Calculated properties

| Formula | Space group | Functional | Enthalpy of formation [eV/atom] |
|---|---|---|---|
| trigonal ThIrP | P3m1 | r2SCAN meta-GGA | -1.38 |
| Pt4ZnInSi | P4/mmm | r2SCAN meta-GGA | -0.61 |
| rhombohedral NH₃F | R3̄m | rev-vdW-DF2 | -0.85 |
| tetragonal BaPd₄P₄ | I4/m | r2SCAN meta-GGA | -0.56 |
| YPO4 | I41/a | r2SCAN meta-GGA | -3.23 |
| cubic LiLaMg₂ | Fm3̄m | r2SCAN meta-GGA | -0.03 |
| rhombohedral Ba₃Pt₂Sb₂ | R3̄m | r2SCAN+rVV10 | -1.00 |
| hexagonal Ti₂Mo | P6/mmm | r2SCAN meta-GGA | 0.10 |
| orthorhombic LaAu₃TlIn₃ | Pmm2 | r2SCAN meta-GGA | -0.47 |
| rhombohedral LaAuAl₄Ge₂ | R3̄m | r2SCAN meta-GGA | -0.55 |
| Li4ZnSi2 | R-3m | DFT-LDA | -0.29 |
| K3Ni2P2 | C2/m | r2SCAN+rVV10 | -0.45 |
| orthorhombic CaZnGa | Imm2 | r2SCAN meta-GGA | -0.49 |
| rhombohedral Li₂Mg₂In | R3̄m | DFT (PBEsol) | -0.20 |
| tetragonal Lu₂NbRu₂Ir | P4/mmm | DFT (PBEsol) | -0.55 |
| Na2PdAs2 | Cmcm | r2SCAN+rVV10 | -0.50 |
| monoclinic Ag₂GaSe₂I | Cc | r2SCAN+rVV10 | -0.38 |
| orthorhombic ZnGa₂GeO₆ | Pna2₁ | r2SCAN meta-GGA | -1.89 |
| orthorhombic AgFeSe₂ | Pna2₁ | r2SCAN+rVV10 | -0.28 |
| YSc2Se3Cl3 | Pmmn | r2SCAN+rVV10 | -2.26 |
| Na2NiF5 | P4/m | r2SCAN+U | -2.43 |
| hexagonal RbKO₂ | P6̄2m | HSE06 hybrid DFT | -0.97 |
| orthorhombic KCuTiS₃ | Cmcm | r2SCAN meta-GGA | -1.29 |
| Li5MgSiP | P-6m2 | r2SCAN meta-GGA | -0.51 |